Computed values

hcp Ru(10-10) roughened by 0.5 monolayer of its own atoms on random lattice sites and then with 7.6 O atoms per nm², deposited at random and annealed, mean of 2 samples, cut with its top layer 0.78 Å above the next, 92 Å² surface cell by LAK + Boltzmann transport (remark: the same calculation in r2SCAN missed its lab check) → fraction of drift momentum lost in surface scattering, 1 - p (0 if specular) 0.831, current-direction-averaged slope of film resistivity versus inverse thickness per surface, thick-film limit 5.62 μΩ cm nm, excess resistivity × film thickness per surface, thick-film limit, for current flow along [1-210] 7.68 μΩ cm nm, excess resistivity × film thickness per surface, thick-film limit, for current flow along [0001] 3.56 μΩ cm nm
fcc Ir(110) surface with one C adatom per surface cell, in-plane cell area 125 Å² by PBEsol + Boltzmann transport (remark: the same calculation in r2SCAN missed its lab check) → fraction of drift momentum lost in surface scattering, 1 - p (0 if specular) 0.614, current-direction-averaged slope of film resistivity versus inverse thickness per surface, thick-film limit 4.26 μΩ cm nm, excess resistivity × film thickness per surface, thick-film limit, for current flow along [1-10] 3.43 μΩ cm nm, excess resistivity × film thickness per surface, thick-film limit, for current flow along [001] 5.09 μΩ cm nm, diffuse-scattering cross-section of a single defect 15.7 Å², Δ(ρt)/nd with nd in nm⁻² (clean surface as reference) 1.09 μΩ cm nm
IrAl(111)-Al (CsCl prototype), flat clean surface, primitive 2D unit cell of the surface by r2SCAN + Boltzmann transport (remark: this method missed its lab check on pure metals) → fraction of drift momentum lost in surface scattering, 1 - p (0 if specular) 0.680, surface-scattering contribution to the resistivity–thickness product per surface, thick-film limit 29.58 μΩ cm nm, fraction of drift momentum lost in electron scattering, 1 - p, before relaxation (0 if specular) 0.683, slope of film resistivity versus inverse thickness per surface, thick-film limit, if surface scattering were fully diffuse 43.47 μΩ cm nm
CsCl-structure RuAl(100) (Al-terminated) with one C_ads per cell, in-plane cell area 142 Å² by r2SCAN + Boltzmann transport (remark: this method missed its lab check on pure metals; a wider cell would probably scatter more) → fraction of drift momentum lost in surface scattering, 1 - p (0 if specular) 0.231, surface-scattering contribution to the resistivity–thickness product per surface, thick-film limit 1.93 μΩ cm nm, diffuse-scattering cross-section of a single defect 31.0 Å², Δ(ρt)/nd with nd in nm⁻² (clean surface as reference) 2.58 μΩ cm nm
fcc Cu(110) with a H coverage of 8.3 atoms/nm², randomly deposited and annealed, configurational average (2 samples), supercell area A = 108 Å² by PBEsol + Boltzmann transport (remark: the same calculation in r2SCAN missed its lab check; the samples are probably one ordered structure) → fraction of drift momentum lost in surface scattering, 1 - p (0 if specular) 0.983, current-direction-averaged slope of film resistivity versus inverse thickness per surface, thick-film limit 12.89 μΩ cm nm, excess resistivity × film thickness per surface, thick-film limit, for current flow along [1-10] 12.20 μΩ cm nm, excess resistivity × film thickness per surface, thick-film limit, for current flow along [001] 13.57 μΩ cm nm
bcc Mo(100) slab with one Ru adsorbate atom per surface supercell, in-plane cell area 159 Å² by PBEsol + Boltzmann transport (remark: the same calculation in r2SCAN missed its lab check; the bare face reconstructs in this cell) → fraction of drift momentum lost in surface scattering, 1 - p (0 if specular) 0.738, surface-scattering contribution to the resistivity–thickness product per surface, thick-film limit 9.04 μΩ cm nm, diffuse-scattering cross-section of a single defect 18.3 Å², Δ(ρt)/nd with nd in nm⁻² (clean surface as reference) 2.24 μΩ cm nm
Si-terminated C11b WSi2(101) with a flat, clean surface, cut with its top layer 0.99 Å above the next (W) layer, primitive surface cell by LAK + Boltzmann transport (remark: the same calculation in r2SCAN missed its lab check on pure metals) → fraction of drift momentum lost in surface scattering, 1 - p (0 if specular) 0.468, current-direction-averaged slope of film resistivity versus inverse thickness per surface, thick-film limit 49.12 μΩ cm nm, excess resistivity × film thickness per surface, thick-film limit, for current flow along [010] 5.24 μΩ cm nm, excess resistivity × film thickness per surface, thick-film limit, for current flow along [10-1] 92.42 μΩ cm nm, fraction of drift momentum lost in electron scattering, 1 - p, before relaxation (0 if specular) 0.462, slope of film resistivity versus inverse thickness per surface, thick-film limit, if surface scattering were fully diffuse 105.01 μΩ cm nm
L12 Al3Zr(111) with a flat, clean surface, in-plane cell area 116 Å² by r2SCAN + Boltzmann transport (remark: this method missed its lab check on pure metals) → fraction of drift momentum lost in surface scattering, 1 - p (0 if specular) 0.492, surface-scattering contribution to the resistivity–thickness product per surface, thick-film limit 8.63 μΩ cm nm, fraction of drift momentum lost in electron scattering, 1 - p, before relaxation (0 if specular) 0.510, slope of film resistivity versus inverse thickness per surface, thick-film limit, if surface scattering were fully diffuse 17.56 μΩ cm nm
L10 TiAl(111) with one adsorbed F atom per cell, in-plane cell area 111 Å² by LAK + Boltzmann transport (remark: the same calculation in r2SCAN missed its lab check on pure metals) → fraction of drift momentum lost in surface scattering, 1 - p (0 if specular) 0.831, current-direction-averaged slope of film resistivity versus inverse thickness per surface, thick-film limit 15.14 μΩ cm nm, excess resistivity × film thickness per surface, thick-film limit, for current flow along [1-10] 11.71 μΩ cm nm, excess resistivity × film thickness per surface, thick-film limit, for current flow along [11-2] 18.56 μΩ cm nm, diffuse-scattering cross-section of a single defect 2.6 Å², Δ(ρt)/nd with nd in nm⁻² (clean surface as reference) 0.47 μΩ cm nm
MoSi2(112)-Si (C11b), flat clean surface, termination with the outermost layer 0.65 Å above the (Mo) layer beneath it, primitive surface unit cell by r2SCAN + Boltzmann transport (remark: this method missed its lab check on pure metals) → fraction of drift momentum lost in surface scattering, 1 - p (0 if specular) 0.752, current-direction-averaged slope of film resistivity versus inverse thickness per surface, thick-film limit 92.31 μΩ cm nm, excess resistivity × film thickness per surface, thick-film limit, for current flow along [11-1] 166.72 μΩ cm nm, excess resistivity × film thickness per surface, thick-film limit, for current flow along [1-10] 20.01 μΩ cm nm, fraction of drift momentum lost in electron scattering, 1 - p, before relaxation (0 if specular) 0.774, slope of film resistivity versus inverse thickness per surface, thick-film limit, if surface scattering were fully diffuse 122.77 μΩ cm nm
IrSi(001)-Si (MnP prototype), flat clean surface, termination with the outermost layer 0.79 Å above the (Si) layer beneath it, primitive surface unit cell by r2SCAN + Boltzmann transport (remark: this method missed its lab check on pure metals) → fraction of drift momentum lost in surface scattering, 1 - p (0 if specular) 0.528, current-direction-averaged slope of film resistivity versus inverse thickness per surface, thick-film limit 46.15 μΩ cm nm, excess resistivity × film thickness per surface, thick-film limit, for current flow along [010] 0.42 μΩ cm nm, excess resistivity × film thickness per surface, thick-film limit, for current flow along [100] 92.01 μΩ cm nm, fraction of drift momentum lost in electron scattering, 1 - p, before relaxation (0 if specular) 0.559, slope of film resistivity versus inverse thickness per surface, thick-film limit, if surface scattering were fully diffuse 87.47 μΩ cm nm
Al-terminated θ-CuAl2(110) under a thin melt-quenched Ta layer, layer of 26 atoms per nm², mean of 2 samples, cut with its top layer 1.35 Å above the next (Al) layer, termination variant 1, 163 Å² surface cell by r2SCAN + Boltzmann transport (remark: this method missed its lab check on pure metals; a learned potential made the layer; so thin a layer can crystallize, which makes the result depend on the cell) → fraction of drift momentum lost in surface scattering, 1 - p (0 if specular) 0.936, current-direction-averaged slope of film resistivity versus inverse thickness per surface, thick-film limit 12.26 μΩ cm nm, excess resistivity × film thickness per surface, thick-film limit, for current flow along [001] 11.00 μΩ cm nm, excess resistivity × film thickness per surface, thick-film limit, for current flow along [1-10] 13.52 μΩ cm nm
Ru2Al3(101)-Al (Os2Al3 prototype), flat clean surface, cut with its top layer 0.58 Å above the next (Al) layer, termination variant 1, primitive surface cell by r2SCAN + Boltzmann transport (remark: this method missed its lab check on pure metals) → fraction of drift momentum lost in surface scattering, 1 - p (0 if specular) 1.029, current-direction-averaged slope of film resistivity versus inverse thickness per surface, thick-film limit 46.18 μΩ cm nm, excess resistivity × film thickness per surface, thick-film limit, for current flow along [010] 5.91 μΩ cm nm, excess resistivity × film thickness per surface, thick-film limit, for current flow along [10-1] 86.39 μΩ cm nm, fraction of drift momentum lost in electron scattering, 1 - p, before relaxation (0 if specular) 1.041, slope of film resistivity versus inverse thickness per surface, thick-film limit, if surface scattering were fully diffuse 44.86 μΩ cm nm
CsCl-type OsSi with a smooth, uncontaminated (110) surface, primitive 2D unit cell of the surface by LAK + Boltzmann transport (remark: the same calculation in r2SCAN missed its lab check on pure metals; may not be converged) → fraction of drift momentum lost in surface scattering, 1 - p (0 if specular) 0.579, current-direction-averaged slope of film resistivity versus inverse thickness per surface, thick-film limit 18.48 μΩ cm nm, excess resistivity × film thickness per surface, thick-film limit, for current flow along [001] 7.13 μΩ cm nm, excess resistivity × film thickness per surface, thick-film limit, for current flow along [1-10] 29.83 μΩ cm nm, fraction of drift momentum lost in electron scattering, 1 - p, before relaxation (0 if specular) 0.585, slope of film resistivity versus inverse thickness per surface, thick-film limit, if surface scattering were fully diffuse 31.90 μΩ cm nm
CuAl(001)-Al (C2/m), flat clean surface, cut with its top layer 0.22 Å above the next (Al) layer, termination variant 1, 146 Å² surface cell, cell with β = 125° by LAK + Boltzmann transport (remark: the same calculation in r2SCAN missed its lab check on pure metals; the bare face reconstructs in this cell) → fraction of drift momentum lost in surface scattering, 1 - p (0 if specular) 0.572, current-direction-averaged slope of film resistivity versus inverse thickness per surface, thick-film limit 13.44 μΩ cm nm, excess resistivity × film thickness per surface, thick-film limit, for current flow along [010] 9.31 μΩ cm nm, excess resistivity × film thickness per surface, thick-film limit, for current flow along [100] 17.55 μΩ cm nm, fraction of drift momentum lost in electron scattering, 1 - p, before relaxation (0 if specular) 0.440, slope of film resistivity versus inverse thickness per surface, thick-film limit, if surface scattering were fully diffuse 23.50 μΩ cm nm
Al2O3-capped PtSi(010) in the MnP structure, thin cap generated by melt-quench, layer coverage 49 nm⁻², mean over 2 configurations, surface supercell area 134 Å² by LAK + Boltzmann transport (remark: the same calculation in r2SCAN missed its lab check on pure metals; a learned potential made the layer) → fraction of drift momentum lost in surface scattering, 1 - p (0 if specular) 0.843, current-direction-averaged slope of film resistivity versus inverse thickness per surface, thick-film limit 24.15 μΩ cm nm, excess resistivity × film thickness per surface, thick-film limit, for current flow along [100] 22.81 μΩ cm nm, excess resistivity × film thickness per surface, thick-film limit, for current flow along [001] 25.48 μΩ cm nm
L12 Al3Li(111) roughened by 0.5 monolayer of its own atoms on random lattice sites, configurational average (2 samples), supercell area A = 111 Å² by LAK + Boltzmann transport (remark: the same calculation in r2SCAN missed its lab check on pure metals) → fraction of drift momentum lost in surface scattering, 1 - p (0 if specular) 0.894, surface-scattering contribution to the resistivity–thickness product per surface, thick-film limit 13.19 μΩ cm nm
fcc Rh(111) with a F coverage of 8.0 atoms/nm², randomly deposited and annealed, configurational average (2 samples), supercell area A = 100 Å² by PBEsol + Boltzmann transport (remark: the same calculation in r2SCAN missed its lab check) → fraction of drift momentum lost in surface scattering, 1 - p (0 if specular) 0.922, surface-scattering contribution to the resistivity–thickness product per surface, thick-film limit 4.82 μΩ cm nm
CsCl-type RhAl(110) roughened by 0.25 monolayer of its own atoms on random lattice sites, mean of 2 samples, 100 Å² surface cell by PBEsol + Boltzmann transport (remark: the same calculation in r2SCAN missed its lab check on pure metals; a wider cell would probably scatter more) → fraction of drift momentum lost in surface scattering, 1 - p (0 if specular) 0.443, current-direction-averaged slope of film resistivity versus inverse thickness per surface, thick-film limit 12.26 μΩ cm nm, excess resistivity × film thickness per surface, thick-film limit, for current flow along [001] 15.22 μΩ cm nm, excess resistivity × film thickness per surface, thick-film limit, for current flow along [1-10] 9.28 μΩ cm nm
face-centered cubic Ir(100) coated with a thin melt-quenched Si3N4 film, layer coverage 47 nm⁻², mean over 2 configurations, surface supercell area 118 Å² by LAK + Boltzmann transport (remark: the same calculation in r2SCAN missed its lab check; a learned potential made the layer) → fraction of drift momentum lost in surface scattering, 1 - p (0 if specular) 0.889, surface-scattering contribution to the resistivity–thickness product per surface, thick-film limit 6.67 μΩ cm nm
Al-terminated θ-CuAl2(110) roughened by 0.25 monolayer of its own atoms on random lattice sites, mean of 2 samples, cut with its top layer 1.35 Å above the next (Al) layer, termination variant 1, 163 Å² surface cell by PBEsol + Boltzmann transport (remark: the same calculation in r2SCAN missed its lab check on pure metals) → fraction of drift momentum lost in surface scattering, 1 - p (0 if specular) 0.832, current-direction-averaged slope of film resistivity versus inverse thickness per surface, thick-film limit 10.39 μΩ cm nm, excess resistivity × film thickness per surface, thick-film limit, for current flow along [001] 9.69 μΩ cm nm, excess resistivity × film thickness per surface, thick-film limit, for current flow along [1-10] 11.09 μΩ cm nm
Al-terminated C15 Al2Lu(100) with a flat, clean surface, primitive 2D unit cell of the surface by PBEsol + Boltzmann transport (remark: the same calculation in r2SCAN missed its lab check on pure metals) → fraction of drift momentum lost in surface scattering, 1 - p (0 if specular) 0.330, current-direction-averaged slope of film resistivity versus inverse thickness per surface, thick-film limit 7.86 μΩ cm nm, thick-film resistivity increase times thickness per surface for current along the lower-resistivity of two perpendicular in-plane axes 7.37 μΩ cm nm, per-surface coefficient of the 1/d term in the resistivity of a thick film of thickness d, along the more resistive of two perpendicular in-plane axes 8.37 μΩ cm nm, fraction of drift momentum lost in electron scattering, 1 - p, before relaxation (0 if specular) 0.339, slope of film resistivity versus inverse thickness per surface, thick-film limit, if surface scattering were fully diffuse 23.83 μΩ cm nm
Al-terminated CsCl-type NiAl(100) with one adsorbed Ru atom per cell, 131 Å² surface cell by LAK + Boltzmann transport (remark: the same calculation in r2SCAN missed its lab check on pure metals) → fraction of drift momentum lost in surface scattering, 1 - p (0 if specular) 0.289, surface-scattering contribution to the resistivity–thickness product per surface, thick-film limit 3.26 μΩ cm nm, diffuse-scattering cross-section of a single defect 35.1 Å², Δ(ρt)/nd with nd in nm⁻² (clean surface as reference) 3.96 μΩ cm nm
YSi(110)-Si (CrB prototype), flat clean surface, termination with the outermost layer 0.60 Å above the (Si) layer beneath it, primitive surface unit cell by PBEsol + Boltzmann transport (remark: the same calculation in r2SCAN missed its lab check on pure metals) → fraction of drift momentum lost in surface scattering, 1 - p (0 if specular) 0.587, current-direction-averaged slope of film resistivity versus inverse thickness per surface, thick-film limit 17.03 μΩ cm nm, excess resistivity × film thickness per surface, thick-film limit, for current flow along [001] 1.61 μΩ cm nm, excess resistivity × film thickness per surface, thick-film limit, for current flow along [1-10] 32.53 μΩ cm nm, fraction of drift momentum lost in electron scattering, 1 - p, before relaxation (0 if specular) 0.586, slope of film resistivity versus inverse thickness per surface, thick-film limit, if surface scattering were fully diffuse 28.99 μΩ cm nm
(100) face of bcc tungsten carrying 8.1 C atoms/nm² annealed from a random as-deposited configuration, configurational average (2 samples), supercell area A = 161 Å² by r2SCAN + Boltzmann transport (remark: this method missed its lab check; the bare face reconstructs in this cell) → fraction of drift momentum lost in surface scattering, 1 - p (0 if specular) 0.787, surface-scattering contribution to the resistivity–thickness product per surface, thick-film limit 15.31 μΩ cm nm
hcp Ru(0001) capped with a thin melt-quenched SiO2 layer, layer coverage 38 nm⁻², mean over 2 configurations, surface supercell area 101 Å² by PBEsol + Boltzmann transport (remark: the same calculation in r2SCAN missed its lab check; a learned potential made the layer) → fraction of drift momentum lost in surface scattering, 1 - p (0 if specular) 0.491, surface-scattering contribution to the resistivity–thickness product per surface, thick-film limit 3.53 μΩ cm nm
ZrAl(010)-Zr (CrB prototype), flat clean surface, termination with the outermost layer 0.96 Å above the (Al) layer beneath it, primitive surface unit cell by r2SCAN + Boltzmann transport (remark: this method missed its lab check on pure metals) → fraction of drift momentum lost in surface scattering, 1 - p (0 if specular) 0.089, current-direction-averaged slope of film resistivity versus inverse thickness per surface, thick-film limit 1.79 μΩ cm nm, excess resistivity × film thickness per surface, thick-film limit, for current flow along [100] 0.32 μΩ cm nm, excess resistivity × film thickness per surface, thick-film limit, for current flow along [001] 3.25 μΩ cm nm, fraction of drift momentum lost in electron scattering, 1 - p, before relaxation (0 if specular) 0.080, slope of film resistivity versus inverse thickness per surface, thick-film limit, if surface scattering were fully diffuse 20.12 μΩ cm nm
Al2O3-capped ScAl(110) in the CsCl structure, thin cap generated by melt-quench, layer coverage 51 nm⁻², mean over 2 configurations, surface supercell area 128 Å² by LAK + Boltzmann transport (remark: the same calculation in r2SCAN missed its lab check on pure metals; a learned potential made the layer; the bare face reconstructs in this cell) → fraction of drift momentum lost in surface scattering, 1 - p (0 if specular) 0.405, current-direction-averaged slope of film resistivity versus inverse thickness per surface, thick-film limit 15.56 μΩ cm nm, excess resistivity × film thickness per surface, thick-film limit, for current flow along [001] 15.56 μΩ cm nm, excess resistivity × film thickness per surface, thick-film limit, for current flow along [1-10] 15.57 μΩ cm nm
face-centered cubic Cu(111) coated with a thin melt-quenched TiN film, layer coverage 43 nm⁻², mean over 2 configurations, surface supercell area 89 Å² by PBEsol + Boltzmann transport (remark: the same calculation in r2SCAN missed its lab check; a learned potential made the layer; so thin a layer can crystallize, which makes the result depend on the cell) → fraction of drift momentum lost in surface scattering, 1 - p (0 if specular) 0.894, surface-scattering contribution to the resistivity–thickness product per surface, thick-film limit 10.32 μΩ cm nm
Si-terminated fluorite NiSi2(111) under a thin melt-quenched TiN layer, 44 added atoms per nm², averaged over 2 structures, slab cut so its surface layer lies 0.78 Å above the subsurface (Ni) layer, lateral cell area 151 Å² by PBEsol + Boltzmann transport (remark: the same calculation in r2SCAN missed its lab check on pure metals; a learned potential made the layer; so thin a layer can crystallize, which makes the result depend on the cell) → fraction of drift momentum lost in surface scattering, 1 - p (0 if specular) 0.772, surface-scattering contribution to the resistivity–thickness product per surface, thick-film limit 21.87 μΩ cm nm
O-adsorbed OsAl(110) surface in the CsCl structure, 1 O atom per cell, in-plane cell area 102 Å² by LAK + Boltzmann transport (remark: the same calculation in r2SCAN missed its lab check on pure metals; the bare face reconstructs in this cell) → fraction of drift momentum lost in surface scattering, 1 - p (0 if specular) 0.670, current-direction-averaged slope of film resistivity versus inverse thickness per surface, thick-film limit 7.42 μΩ cm nm, excess resistivity × film thickness per surface, thick-film limit, for current flow along [001] 3.47 μΩ cm nm, excess resistivity × film thickness per surface, thick-film limit, for current flow along [1-10] 11.38 μΩ cm nm, diffuse-scattering cross-section of a single defect 11.6 Å², Δ(ρt)/nd with nd in nm⁻² (clean surface as reference) 1.28 μΩ cm nm
annealed layer of randomly deposited C (8.0 atoms/nm²) on Si-terminated fluorite NiSi2(111), mean over 2 realizations, cleaved with the outermost layer 0.78 Å above the underlying (Ni) layer, in-plane cell area 151 Å² by LAK + Boltzmann transport (remark: the same calculation in r2SCAN missed its lab check on pure metals) → fraction of drift momentum lost in surface scattering, 1 - p (0 if specular) 0.749, surface-scattering contribution to the resistivity–thickness product per surface, thick-film limit 23.46 μΩ cm nm